Calculated properties

[r²SCAN+rVV10] hexagonal La (0001) on orthorhombic AlGaN₂ (110) [wurtzite (10-10)], coincidence cell 2: shortest film–substrate distance = 2.46 angstrom, interface dipole (ID) = -0.581 eV
[r²SCAN+rVV10] hexagonal V₂AlC (0001) on orthorhombic ZnSiN₂ (010): shortest film–substrate distance = 1.91 angstrom, interface dipole (ID) = 0.584 eV
[r²SCAN+rVV10] cubic C (111) on cubic Mg₃NF₃ (100): shortest film–substrate distance = 1.59 angstrom
[r²SCAN+rVV10] Fd-3m Si(111) on Fm-3m Mg2Si(111): shortest film–substrate distance = 2.52 angstrom
[r²SCAN+rVV10] P63/mmc Zn(0001) on Fm-3m CaO(100): shortest film–substrate distance = 2.05 angstrom, interface dipole (ID) = 1.79 eV
[r²SCAN+rVV10] monoclinic Pd₇Se₂ (101̄) on tetragonal WO₃ (001): shortest film–substrate distance = 2.21 angstrom, interface dipole (ID) = -1.59 eV
[r²SCAN+rVV10] orthorhombic FeAl₃Si₂ (001) on orthorhombic SrSnO₃ (101), coincidence cell 2: shortest film–substrate distance = 1.74 angstrom, interface dipole (ID) = 1.42 eV
[r²SCAN+rVV10] tetragonal Mo₃B₂ (201) on cubic C (110): shortest film–substrate distance = 1.63 angstrom
[r²SCAN+rVV10] trigonal TiSe₂ (0001) on cubic BaTe (100): shortest film–substrate distance = 3.39 angstrom, interface dipole (ID) = 0.964 eV
[r²SCAN+rVV10] cubic TaN (100) on monoclinic Sc₂Si₂O₇ (010): shortest film–substrate distance = 2.11 angstrom, interface dipole (ID) = 0.477 eV
[r²SCAN+rVV10] tetragonal Zr₃Te (100) on cubic C (100): shortest film–substrate distance = 2.13 angstrom
[r²SCAN+rVV10] trigonal TiTe₂ (0001) on hexagonal MoTe₂ (0001): shortest film–substrate distance = 3.75 angstrom, interface dipole (ID) = 0.166 eV
[r²SCAN+rVV10] hexagonal Cd (101̄1) on cubic CaO (100): shortest film–substrate distance = 2.37 angstrom, interface dipole (ID) = 2.04 eV
[r²SCAN+rVV10] cubic V (100) on rhombohedral CuRhO₂ (011̄2): shortest film–substrate distance = 1.86 angstrom, interface dipole (ID) = -0.781 eV
[r²SCAN+rVV10] cubic Au (111) on cubic GaSb (111)A: shortest film–substrate distance = 2.67 angstrom, interface dipole (ID) = 1.17 eV
[r²SCAN+rVV10] cubic Cu (111) on cubic ZnS (111)B, coincidence cell 4: shortest film–substrate distance = 2.30 angstrom, interface dipole (ID) = -0.808 eV
[r²SCAN+rVV10] Pm-3n Nb3Pt(100) on Pna21 ZnSiN2(010): shortest film–substrate distance = 2.05 angstrom, interface dipole (ID) = -0.514 eV
[r²SCAN+rVV10] tetragonal TiSb₂ (110) on cubic MgO (100): shortest film–substrate distance = 3.06 angstrom, interface dipole (ID) = 0.592 eV
[r²SCAN+rVV10] cubic Au (110) on hexagonal AlN (112̄0), coincidence cell 2: shortest film–substrate distance = 2.20 angstrom, interface dipole (ID) = 0.750 eV
[r²SCAN+rVV10] cubic TbHg (100) on cubic NaCl (100): shortest film–substrate distance = 2.88 angstrom, interface dipole (ID) = 1.65 eV
[r²SCAN+rVV10] hexagonal Ti (0001) on rhombohedral Ca₂AsI (0001): shortest film–substrate distance = 2.72 angstrom, interface dipole (ID) = 0.580 eV
[r²SCAN+rVV10] hexagonal Pm (0001) on rhombohedral MgAl₂Se₄ (0001): shortest film–substrate distance = 2.83 angstrom, interface dipole (ID) = -0.185 eV
[r²SCAN+rVV10] monoclinic Ni₃Sn₄ (001) on tetragonal InGaSb₂ (001) [zincblende (100)]: shortest film–substrate distance = 2.34 angstrom, interface dipole (ID) = 0.0334 eV
[r²SCAN+rVV10] trigonal PdTe₂ (0001) on cubic HgF₂ (111): shortest film–substrate distance = 2.98 angstrom, interface dipole (ID) = -1.39 eV